bcc W, Mn–vacancy pair moving on the W sublattice, path: the lowest for long-range travel by DFT-PBEsol (remark: this method missed its lab check) => migration barrier at -1% strain under uniaxial stress along [100] in the most favourable orientation 1.560 eV, migration barrier at +1% strain under uniaxial stress along [100] in the most favourable orientation 1.565 eV